formula; method; remark; result
the gas-phase reaction InCl2(NH2) → InCl2 + NH2; CCSD(T)//PBE0-D3(BJ); not checked against measurements; ΔH_diss(298 K) of the bond 289.5 kJ mol⁻¹
gas-phase reaction Mn(iPrCp)2 → Mn(iPrCp) + iPrCp; ωB97M(2)//PBE0-D3(BJ); "not checked against measurements; the functionals disagree widely; far from the other functionals; a ground state's spin is unsure"; ΔH_diss(298 K) of the bond 406.1 kJ mol⁻¹
gas-phase reaction AsH2Br → AsH2 + Br; ωB97M-V//PBE0-D3(BJ); -; "ΔH_diss(298 K) of the bond 245.5 kJ mol⁻¹; free energy change ΔG for the reaction at 298 K, 1 bar 210 kJ mol⁻¹; free energy change ΔG for the reaction at 500 K, 1 bar 185 kJ mol⁻¹; free energy change ΔG for the reaction at 700 K, 1 bar 161 kJ mol⁻¹"
gas-phase reaction Si(vinyl)4 → Si(vinyl)3 + vinyl; ωB97M(2)//PBE0-D3(BJ); not checked against measurements; ΔH_diss(298 K) of the bond 410.6 kJ mol⁻¹